* monoclinic silver aluminum oxide AgAl2O4 [P2_1/m, monoclinic]: DFT-r2SCAN crystal density 4.98 g/cm3, energy relative to competing phases 78 meV per atom, cohesive energy per atom 5.41 eV per atom
* orthorhombic RbCa5Ta2Nb4O19 [Pmc2_1, orthorhombic]: DFT-r2SCAN crystal density 5.35 g/cm3, energy relative to competing phases 33 meV per atom, cohesive energy per atom 6.55 eV per atom, total density of states (TDOS) at EF 0.16 per eV per atom
* Be4AlC2N [P3m1]: DFT-r2SCAN crystal density 2.72 g/cm3, energy relative to competing phases 70 meV per atom, cohesive energy per atom 5.40 eV per atom
* orthorhombic thulium nickel carbide TmNiC2 [Amm2, orthorhombic]: DFT-r2SCAN crystal density 9.04 g/cm3, energy relative to competing phases -70 meV per atom, total density of states (TDOS) at EF 0.23 per eV per atom